Hf2ZrIn3 intermetallic, (010)-oriented film, film thickness ca. 13 Å, Miller indices {110} referred to the underlying tetragonal lattice by optB88-vdW => WF 4.16 eV
LaScCu3Ni intermetallic [P3m1, #156] by r²SCAN => cell volume per atom 17.7 A^3/atom
Ta5Cr intermetallic [Cmmm, #65] by r2SCAN+rVV10 => electronic DOS in a window of about ±0.4 eV centered on the Fermi energy 1.101 states/eV per atom
La6AlSb2 [P-62m] by rMS-RPBEl => calculated band-gap energy 0.00 eV
Mo4Ni3 intermetallic [P6/mmm, #191], Cu_Ni center, 16.7% Cu substitution by PBEsol => electronic DOS in a window of about ±0.4 eV centered on the Fermi energy 1.093 states/eV per atom
zinc gallium aluminum nitride Zn3GaAlN4 [Cc, #9], neutral V_Ga center, pure-element reservoirs, 36-atom supercell by r2SCAN+rVV10 => formation enthalpy 6.43 eV
CaYAsS [R3m, #160] by TASK (remark: doubtful) => me* 0.33 m0
LaIrAl2 [R3m] by HSEsol => electronic DOS in a window of about ±0.4 eV centered on the Fermi energy 0.544 states/eV per atom
BiTeO3I [P21/c], Sn substituting for Bi, 1 in 4 by r2SCAN+D3(BJ) => M_tot per cell 1 μ_B, largest on-site spin moment 0.189 μ_B
TiMnRhGe, (110) film, about 13 Å thick, with Si for the outermost Ge by r²SCAN (remark: doubtful) => electronic DOS in a window of about ±0.2 eV centered on the Fermi energy 0.290 states/eV per atom, degree of spin polarisation around EF -17.63 %, largest on-site spin moment 3.437 μ_B
barium nickel oxide Ba3Ni2O6 [I4/mmm, #139] by BEEF-vdW => electronic DOS in a window of about ±0.4 eV centered on the Fermi energy 0.593 states/eV per atom, degree of spin polarisation around EF 11.13 %, largest on-site spin moment 0.675 μ_B
V5Cu intermetallic [Cmmm, #65], (010) face, t_film = 18.0 Å by LDA => WF 4.96 eV